Simulation summary

Calculations on AgCu<sub>2</sub>Ge (F-43m, cubic) (external pressure of 6 GPa) with DFT-PBEsol yield a DOS near E<sub>F</sub> (about ±0.2 eV) of 0.220 states/eV per atom and an average v<sub>F</sub> of 10.51 10⁵ m/s.